At the r²SCAN level, Th₂Rh₂Pb (P4/mbm, No. 127) shows a net spin moment of 0.00 μB per atom.
At the r²SCAN+U level, RbCoO₂ (I4̄2d, No. 122) shows a net spin moment of 0.00 μB per atom.
At the r²SCAN+D4 level, WS3Cl (P-1) shows a net spin moment of 0.00 μB per atom.
According to r²SCAN, NaNi3O6 (C2/m) (remark: the magnetic order is undecided) has a net spin moment of 0.00 μB per atom.